First-principles data

RbAlF<sub>2</sub>Cl<sub>2</sub> [No. 123] | DFT (PBEsol) | K<sub>0</sub> 55 GPa
hexagonal ZrO [P-62m], Re substituting for Zr (3-fold site), 1 in 18 | vdW-DF-cx (remark: doubtful: it includes the strain energy of another functional's geometry) | ΔE<sub>sub</sub> 5.64 eV
RhPt<sub>2</sub>Zn<sub>4</sub> [No. 139], Al<sub>Zn</sub>, doped with 6.25% aluminum | HISS | density of states within about 0.4 eV of the Fermi energy 0.230 states/eV per atom
PdZrAs2 [P4/nmm] | MS-PBEl | density of states within about 0.2 eV of the Fermi energy 0.575 states/eV per atom
ScGe<sub>3</sub> [No. 63], N<sub>i</sub> (q = 0), supercell of 32 atoms, under scandium-rich conditions | DFT (PBEsol) | ΔE<sub>f</sub> 0.46 eV
Cd<sub>7</sub>ZnS<sub>6</sub>Se<sub>2</sub> [No. 156], V<sub>Se</sub> (q = 0) (next to 4 Cd), calculated in a cell of 48 atoms | rev-vdW-DF2 | calculated maximum gap around the Fermi energy 1.078 eV | calculated occupied-unoccupied gap 1.078 eV
cubic Cs<sub>2</sub>AgFeCl<sub>6</sub>, (110) facet, thickness t = 14.3 Å | r2SCAN+rVV10 (remark: not the ground state) | largest local magnetic moment (spin contribution) 4.027 Bohr magnetons
Ir<sub>2</sub>AuZn<sub>4</sub> [No. 65], V<sub>Zn</sub> (q = 0) (11-fold site), 28-atom supercell, referenced to the pure elements | r2SCAN+D3(BJ)-ATM+SOC | ΔE<sub>f</sub> 2.26 eV
RuPdP [No. 216], (110) facet, thickness t = 9.8 Å | HSEsol | density of states within about 0.2 eV of the Fermi energy 0.315 states/eV per atom
PbCdSn<sub>2</sub>Te<sub>4</sub> [No. 10], Ga<sub>Pb</sub>, 1-in-4 replacement | BLYP (remark: doubtful: it includes the strain energy of another functional's geometry) | ΔE<sub>sub</sub> 0.68 eV
AuAgF<sub>6</sub> [No. 149], S<sub>F</sub>, 1-in-18 replacement | DFT (PBEsol) | total magnetization of the cell 1 Bohr magnetons | largest local magnetic moment (spin contribution) 0.612 Bohr magnetons
Rh<sub>2</sub>Au<sub>3</sub>Zn<sub>4</sub> [No. 164], (10-10) facet, thickness t = 3.7 Å | HSE06 hybrid DFT (remark: doubtful: it includes the strain energy of another functional's geometry) | E<sub>surf</sub> 1.32 J m-2
Hf<sub>2</sub>Ru<sub>6</sub>B [No. 225], Cl<sub>B</sub>, 1-in-4 replacement | r2SCAN meta-GGA (remark: doubtful) | ΔE<sub>sub</sub> 2.35 eV
Ag<sub>8</sub>SbAs<sub>2</sub> [No. 12] | HSE06 hybrid DFT (remark: doubtful: it includes the strain energy of another functional's geometry) | formation energy from the elements 0.07 eV per atom
Pd<sub>3</sub>Ag [No. 65], Cd<sub>Pd</sub> (next to 4 Ag and 8 Pd), 1-in-27 replacement | r2SCAN meta-GGA | lattice constant a 5.566 Å | b-axis lattice constant 8.033 Å | c-axis length 2.778 Å | average distance from the dopant site to its 12 nearest neighbors 2.817 Å | volumetric strain based on volume per atom 0.659 %
Na<sub>4</sub>MoN<sub>2</sub>O<sub>2</sub> [No. 2], V<sub>O</sub> (q = 0) (4-fold site), 36-atom supercell, referenced to the pure elements | mBEEF (remark: doubtful: it includes the strain energy of another functional's geometry) | ΔE<sub>f</sub> 5.30 eV
La<sub>6</sub>AuGa [No. 12], Zn<sub>Au</sub>, 1-in-4 replacement | mBEEF | density of states within about 0.4 eV of the Fermi energy 0.975 states/eV per atom
YInSe<sub>2</sub> [No. 160], (11-20) facet, thickness t = 6.1 Å | HSE06 hybrid DFT | E<sub>surf</sub> 0.54 J m-2
Ag<sub>3</sub>SbF<sub>12</sub> [No. 2], V<sub>F</sub> (q = 0) (site 2 of 6), 32-atom supercell, referenced to the pure elements | DFT-LDA (remark: doubtful: it includes the strain energy of another functional's geometry) | ΔE<sub>f</sub> 2.15 eV
YTi2Rh2 [I4/mmm], neutral Ti-on-Rh antisite, 25-atom cell, from the pure elements | r2SCAN meta-GGA | ΔE<sub>f</sub> 2.79 eV
TiNbGe [No. 129], Mn<sub>Ti</sub>, 1-in-8 replacement | r2SCAN meta-GGA | ΔE<sub>sub</sub> 0.87 eV
Mn<sub>2</sub>Ga<sub>2</sub>Si, (0001) film, ≈10-Å-thick layer, indices in the ordered crystal's lattice basis | HSEsol | density of states within about 0.2 eV of the Fermi energy 0.478 states/eV per atom | spin polarization near E<sub>F</sub> 7.64 % | largest local magnetic moment (spin contribution) 3.576 Bohr magnetons
In<sub>6</sub>P<sub>2</sub>As<sub>3</sub>Sb [No. 10], V<sub>P</sub> (q = 0), calculated in a cell of 24 atoms | DFT (PBEsol) | density of states within about 0.4 eV of the Fermi energy 0.368 states/eV per atom
In<sub>4</sub>As<sub>3</sub>Sb [No. 115], V<sub>Sb</sub> (q = 0), 32-atom supercell, referenced to the pure elements | SCAN (remark: doubtful: it includes the strain energy of another functional's geometry) | ΔE<sub>f</sub> 2.29 eV
Ca2PbSnO6 [P21/c] | r2SCAN meta-GGA (remark: doubtful) | directionally averaged hole effective mass (harmonic mean) 2.242 mₑ
NiGaO<sub>3</sub> [No. 148] | r2SCAN meta-GGA | formation energy from the elements -1.51 eV per atom
Cd<sub>5</sub>Zn<sub>2</sub>S<sub>7</sub> [No. 8], V<sub>S</sub> (q = 0) (site 4 of 7), 28-atom supercell, referenced to the pure elements | DFT (PBEsol) (remark: doubtful: it relaxed to a cell whose proportions differ from the given one's by over 8%) | ΔE<sub>f</sub> 2.56 eV
BaYAu<sub>2</sub> [No. 123], Ag<sub>Au</sub>, 1-in-16 replacement | optB88-vdW | density of states within about 0.4 eV of the Fermi energy 0.742 states/eV per atom
HfAu<sub>5</sub> [No. 12], (110) facet, thickness t = 14.4 Å | DFT-LDA | density of states within about 0.2 eV of the Fermi energy 0.404 states/eV per atom
2H-CuAlO<sub>2</sub> [No. 194], Au<sub>Al</sub>, 1-in-8 replacement | r2SCAN meta-GGA (remark: doubtful: the moment doesn't fit the electron count, so bands are partly filled on this k-mesh) | calculated maximum gap around the Fermi energy 0.744 eV | calculated occupied-unoccupied gap 0.000 eV
CdSn<sub>3</sub>Se<sub>4</sub> [No. 166] | PET-OMat-S (machine-learned potential) | elastic tensor component C<sub>44</sub> 20.64 GPa | Poisson's ratio (Voigt–Reuss–Hill average) 0.347 | polycrystalline P-wave velocity 3.450 km s⁻¹ | aggregate shear-wave velocity V<sub>S</sub> 1.671 km s⁻¹ | elastic Debye temperature θ<sub>D</sub> 186.8 K
TiMnRuAl [F-43m], Zn substituting for Mn, 1 in 8 | PBEsol+DMFT | largest persistent d-electron local moment in the paramagnet 2.839 Bohr magnetons | maximum equal-time d-shell moment 3.152 Bohr magnetons